Calculated properties

compound  space group  system  theory  remark  result  experiment
CaAg₂S₂  No. 164  -  HSE06  -  onset of the high-absorption region (α ≥ 10/μm) 3.694 eV; reflectivity at 589 nm 19.88 %; refractive index at 589 nm 2.594; extinction coefficient at 589 nm 0.181; refractive index at 193 nm 2.505; extinction coefficient at 193 nm 1.499  -
alpha-PbO2-type SnO₂  -  uniaxial [001] strain of -1.2%  TASK  -  onset of the high-absorption region (α ≥ 10/μm) 5.095 eV; reflectivity at 589 nm 9.139 %; refractive index at 589 nm 1.867; extinction coefficient at 589 nm 0.000; refractive index at 193 nm 2.081; extinction coefficient at 193 nm 0.319  unstrained SnO2 (rutile, P42/mnm): refractive index 2.006
Sn₂BiScSe₂S₃  No. 8  -  HSE06  -  onset of the high-absorption region (α ≥ 10/μm) 1.274 eV; reflectivity at 589 nm 52.38 %; refractive index at 589 nm 4.898; extinction coefficient at 589 nm 2.522; refractive index at 193 nm 1.021; extinction coefficient at 193 nm 1.980  -
Ba₂Sc₂O₅  No. 12  -  HSE06  -  onset of the high-absorption region (α ≥ 10/μm) 5.894 eV; reflectivity at 589 nm 10.26 %; refractive index at 589 nm 1.942; extinction coefficient at 589 nm 0.000; refractive index at 193 nm 2.591; extinction coefficient at 193 nm 0.378  -
NiWO4  P2/c  -1% biaxial strain in the (010) plane  r²SCAN  -  onset of the high-absorption region (α ≥ 10/μm) 2.986 eV; reflectivity at 589 nm 23.06 %; refractive index at 589 nm 2.846; extinction coefficient at 589 nm 0.076; refractive index at 193 nm 1.765; extinction coefficient at 193 nm 1.247  -
Zn₄SnGeO₈  No. 12  -  r²SCAN  -  onset of the high-absorption region (α ≥ 10/μm) 3.925 eV; reflectivity at 589 nm 12.08 %; refractive index at 589 nm 2.065; extinction coefficient at 589 nm 0.011; refractive index at 193 nm 2.174; extinction coefficient at 193 nm 0.471  -
LiSc₂NbO₆  No. 146  -  HSE06  -  onset of the high-absorption region (α ≥ 10/μm) 5.677 eV; reflectivity at 589 nm 11.05 %; refractive index at 589 nm 1.996; extinction coefficient at 589 nm 0.000; refractive index at 193 nm 2.635; extinction coefficient at 193 nm 0.769  -
Cu₂GeSSe₂  No. 36  -  r²SCAN  -  onset of the high-absorption region (α ≥ 10/μm) 1.103 eV; reflectivity at 589 nm 34.07 %; refractive index at 589 nm 3.167; extinction coefficient at 589 nm 1.360; refractive index at 193 nm 2.210; extinction coefficient at 193 nm 1.574  -
ordered Sn₀.₇₅Ge₀.₂₅O₂  No. 71  -  r²SCAN  -  onset of the high-absorption region (α ≥ 10/μm) 4.031 eV; reflectivity at 589 nm 12.15 %; refractive index at 589 nm 2.070; extinction coefficient at 589 nm 0.003; refractive index at 193 nm 2.314; extinction coefficient at 193 nm 0.501  -
SrPbZn₂Cl₈  No. 82  in the SrCaZn₂Cl₈ lattice  DD-r²SCANH  -  onset of the high-absorption region (α ≥ 10/μm) 6.792 eV; reflectivity at 589 nm 8.619 %; refractive index at 589 nm 1.831; extinction coefficient at 589 nm 0.000; refractive index at 193 nm 2.368; extinction coefficient at 193 nm 0.000  -
Ca₂MnO₃  No. 71  -  r²SCAN  -  onset of the high-absorption region (α ≥ 10/μm) 4.498 eV; reflectivity at 589 nm 11.94 %; refractive index at 589 nm 2.056; extinction coefficient at 589 nm 0.000; refractive index at 193 nm 2.247; extinction coefficient at 193 nm 0.769  -
CdSnO₃  No. 167  -2% isotropic strain within the (0001) plane  HSE06  -  onset of the high-absorption region (α ≥ 10/μm) 4.170 eV; reflectivity at 589 nm 11.20 %; refractive index at 589 nm 2.006; extinction coefficient at 589 nm 0.000; refractive index at 193 nm 2.181; extinction coefficient at 193 nm 0.417  -
HgPbS  No. 156  -  rev-vdW-DF2  -  onset of the high-absorption region (α ≥ 10/μm) 1.287 eV; reflectivity at 589 nm 47.26 %; refractive index at 589 nm 4.557; extinction coefficient at 589 nm 1.919; refractive index at 193 nm 0.656; extinction coefficient at 193 nm 1.442  -
In4BP3As2  Imm2  -  revTPSS  -  onset of the high-absorption region (α ≥ 10/μm) 1.788 eV; reflectivity at 589 nm 41.30 %; refractive index at 589 nm 4.326; extinction coefficient at 589 nm 1.054; refractive index at 193 nm 1.166; extinction coefficient at 193 nm 2.442  -
monoclinic Y₂O₃  -  at 20 gigapascals  GGA-PBEsol  -  onset of the high-absorption region (α ≥ 10/μm) 5.030 eV; reflectivity at 589 nm 14.31 %; refractive index at 589 nm 2.217; extinction coefficient at 589 nm 0.000; refractive index at 193 nm 2.862; extinction coefficient at 193 nm 0.738  Y2O3 (B, C2/m) at ambient pressure: refractive index 1.97 (at 589 nm)
MgGa₂SnO₆  No. 164  -  evGW0@r²SCAN  -  onset of the high-absorption region (α ≥ 10/μm) 5.761 eV; reflectivity at 589 nm 8.215 %; refractive index at 589 nm 1.804; extinction coefficient at 589 nm 0.000; refractive index at 193 nm 1.957; extinction coefficient at 193 nm 0.193  -
Si2PN3  P21  -  DD-RSH-CAM  -  onset of the high-absorption region (α ≥ 10/μm) 3.950 eV; reflectivity at 589 nm 19.90 %; refractive index at 589 nm 2.611; extinction coefficient at 589 nm 0.000; refractive index at 193 nm 3.003; extinction coefficient at 193 nm 1.274  -
MgCd₃Se₂Te₂  No. 35  -  TASK  -  onset of the high-absorption region (α ≥ 10/μm) 3.538 eV; reflectivity at 589 nm 17.12 %; refractive index at 589 nm 2.411; refractive index at 193 nm 2.088; extinction coefficient at 193 nm 1.485  -
K₂SI₃Br₃  No. 42  -  r²SCAN  -  onset of the high-absorption region (α ≥ 10/μm) 1.589 eV; reflectivity at 589 nm 35.47 %; refractive index at 589 nm 3.343; extinction coefficient at 589 nm 1.363; refractive index at 193 nm 2.096; extinction coefficient at 193 nm 0.262  -
CuC₂N₃  No. 63  applied [001]–[100] shear of +2.4%  HSE06+D3(BJ)  -  onset of the high-absorption region (α ≥ 10/μm) 3.872 eV; reflectivity at 589 nm 13.18 %; refractive index at 589 nm 2.140; extinction coefficient at 589 nm 0.000; refractive index at 193 nm 2.176; extinction coefficient at 193 nm 1.335  -
As₂SeO₆  No. 68  -  r²SCAN  doubtful: it relaxed to a cell whose proportions differ from the given one's by over 8%  onset of the high-absorption region (α ≥ 10/μm) 2.483 eV; reflectivity at 589 nm 24.52 %; refractive index at 589 nm 2.949; extinction coefficient at 589 nm 0.181; refractive index at 193 nm 1.800; extinction coefficient at 193 nm 1.126  -
AgRhGeS₄  No. 74  -  HSE06  -  onset of the high-absorption region (α ≥ 10/μm) 2.166 eV; reflectivity at 589 nm 36.20 %; refractive index at 589 nm 3.982; extinction coefficient at 589 nm 0.380; refractive index at 193 nm 2.097; extinction coefficient at 193 nm 1.687  -
Zn2BiSbO6  R-3  -  GGA-PBEsol  -  onset of the high-absorption region (α ≥ 10/μm) 2.953 eV; reflectivity at 589 nm 18.74 %; refractive index at 589 nm 2.527; extinction coefficient at 589 nm 0.001; refractive index at 193 nm 1.729; extinction coefficient at 193 nm 1.191  -
tetragonal SrSnO3  I4/mcm  -3.6% uniaxial strain along [110]  GGA-PBEsol  -  onset of the high-absorption region (α ≥ 10/μm) 3.479 eV; reflectivity at 589 nm 14.76 %; refractive index at 589 nm 2.248; extinction coefficient at 589 nm 0.005; refractive index at 193 nm 2.528; extinction coefficient at 193 nm 0.771  -